| crystal | case | functional | closest approach of the molecule's C to any inhibitor H atom [angstrom] | precursor Ru height above the top non-hydrogen atom of the undisturbed layer [angstrom] | Bader net charge of the adsorbate [e] |
|---|---|---|---|---|---|
| clean TiN(100) | tricarbonyl(trimethylenemethane)ruthenium adsorbed on a full inhibitor layer of phenylphosphonic acid (bound by PhPO3H2 → PC6H6O3* + ½ H2; 4.5 per nm²), less one molecule per cell,, simulation cell cross-section 1.78 nm² | r2SCAN+rVV10 | 2.61 | 1.8 | -0.02 |